Computed values

r2SCAN gives ordered Zr0.75Ti0.25 (Imm2) a density of states at the Fermi level of 0.93 per eV per atom. r2SCAN+rVV10 shifted to the HSE06 gap predicts that Mn3Si2Te6 (manganese silicon telluride) (P-31c) has a long-wavelength index of refraction of 3.16, a high-frequency dielectric constant ε∞ of 9.97, an index of refraction n for 589 nm light of 3.91, a birefringence in the long-wavelength limit of 0.242, a double refraction for 589 nm light of 0.313 and a lowest photon energy with direct absorption coefficient α_dir ≥ 1 μm⁻¹ of 2.01 eV. r2SCAN predicts that In3Pd4CaBa2 (P-4m2) has a formation energy per atom of -0.68 eV/atom. r2SCAN+U predicts that MnZnBi2O6 (P4mm) has a maximum sphere-projected spin moment of 2.43 Bohr magnetons.